{"compound": "low-density amorphous structure of InGaZnO4 at 5.24 grams per cubic centimetre", "system": "O atom (neighbours Zn at 2.04 Å (which has 4 O), In at 2.08 Å (5 O), In at 2.14 Å (5 O), In at 2.16 Å (6 O)), quenched sample no. 4, free of defects, convolved with a 1 eV broadening function, energies calibrated on the observed peak of ZnO", "method": "LAK with a full core hole on r²SCAN geometries", "remark": "such values missed their lab check; a learned potential made the glass", "photon energy at which the O K-edge absorption cross section first reaches 0.25 Mb [eV]": 531.68, "E_centroid (O K-edge XAS, 528–548 eV) [eV]": 538.53, "O K-edge XANES peak energy (peak 1 of 2) [eV]": 533.6, "E_peak (O K-edge XAS, 2nd of 2 peaks) [eV]": 539.4}